formula; space group; system; method; remark; result
MgGeO3; P21/m; under uniaxial strain of -1.5% in the [010] direction; DFT-r2SCAN; -; directionally averaged hole effective mass (harmonic mean) 3.142 m0
C4H3As3; Pc; -; r²SCAN+D3(BJ); doubtful; directionally averaged hole effective mass (harmonic mean) 2.889 m0
PbHgZnSe3; P3m1; -; DFT-r2SCAN; -; directionally averaged hole effective mass (harmonic mean) 0.588 m0
C22H10Cl4N2; P-1; external pressure of 3 GPa; rVV10; doubtful; directionally averaged hole effective mass (harmonic mean) 1.542 m0
Rb5AuO2Se; P4/mmm; -; DFT-PBEsol; doubtful; directionally averaged hole effective mass (harmonic mean) 1.958 m0
Sr2MgSe3; P-3m1; -; DFT-r2SCAN; -; "directionally averaged hole effective mass (harmonic mean) 0.444 m0; Hill shear modulus 28.53 GPa; Young's modulus E in the Hill approximation 72.04 GPa; elastic modulus C11 82.33 GPa; elastic modulus C12 35.08 GPa"
CdMg7S6Se2; P3m1; -; LMBJ; -; directionally averaged hole effective mass (harmonic mean) 0.865 m0
Ga2TeSe4; I4/m; ε = +2% along [001], all other strain components zero; DFT-PBEsol; -; "directionally averaged hole effective mass (harmonic mean) 1.067 m0; E(ε) − E(0) 2.275 meV per atom; σ_uniaxial (tensile > 0) 1.642 GPa"
Y3AlO6; R3; external pressure of 3 GPa; DFT-r2SCAN; doubtful; directionally averaged hole effective mass (harmonic mean) 2.224 m0
CaSe2; C2/c; -; mBJ; -; directionally averaged hole effective mass (harmonic mean) 0.957 m0
W3S2Se4; P3m1; under uniaxial strain of +0.5% in the [11-20] direction; r²SCAN+rVV10; -; "directionally averaged hole effective mass (harmonic mean) 0.867 m0; E(ε) − E(0) 0.302 meV per atom; σ_uniaxial (tensile > 0) 1.005 GPa"
YGeNO2; I212121; -; DFT-PBEsol; doubtful; directionally averaged hole effective mass (harmonic mean) 1.509 m0